1. Ni₂IrSb₆ in P-31m, (10-10) facet, thickness t = 11.5 Å: r2SCAN specific surface energy 0.94 J/m2
2. MgAg2Zn in Fm-3m, (110) surface, 6.8 Å film: r2SCAN+SOC (remark: doubtful: it includes the strain energy of another functional's geometry) specific surface energy 0.95 J/m2
3. La4RuAu in C2/c, (001) surface, 12.2 Å film: r2SCAN+SOC (remark: doubtful: it includes the strain energy of another functional's geometry) specific surface energy 0.94 J/m2
4. Zr3Co2Cu3 in P-62m, (10-10) surface, 17.0 Å film: HSEsol (remark: doubtful: it includes the strain energy of another functional's geometry) specific surface energy 2.35 J/m2
5. NbRb₂O₃F in I4mm, (1 0 0) facet, thickness t = 8.0 Å: PBEsol specific surface energy 0.50 J/m2
6. Rb₄CsF₅ in C2/m, (1 0 0) facet, thickness t = 5.8 Å: r2SCAN specific surface energy 0.52 J/m2
7. FrCuO2 in Cmcm, (100) surface, 11.0 Å film: r2SCAN specific surface energy 0.20 J/m2
8. Ga₂InBAs₄ in R3m, (11-20) facet, thickness t = 3.9 Å: PBEsol specific surface energy 0.38 J/m2
9. Al₅Ag₄ in P-1, (1 0 0) facet, thickness t = 4.0 Å: HSE06 (remark: doubtful: it includes the strain energy of another functional's geometry) specific surface energy 1.01 J/m2
10. MgZrPd2 in Fm-3m, (110) surface, 11.4 Å film: HSE06 (remark: doubtful: it includes the strain energy of another functional's geometry) specific surface energy 1.39 J/m2
11. FeMn₂ in C2/c, (0 0 1) facet, thickness t = 5.9 Å: PBEsol (remark: doubtful) specific surface energy 3.36 J/m2
12. AgRh₂Sr₆ in P-31m, (10-10) facet, thickness t = 12.7 Å: r2SCAN+SOC (remark: doubtful: it includes the strain energy of another functional's geometry) specific surface energy 0.59 J/m2